Formula  Symmetry  Theory  Maximum spin moment within an atomic sphere [Bohr magnetons]
MnHfB<sub>4</sub>  P6/mmm, #191  r2SCAN  2.88